Calculated properties

* K2BiRuO6 (space group R-3): the learned potential PET-MAD, at its own relaxed structure and not DFT's MLIP equilibrium volume V0 15.76 Å³ per atom, MLIP formation energy of the MLIP-relaxed structure -1.306 eV per atom, energy above the hull after geometry optimization with a machine-learning force field alone 29 meV/atom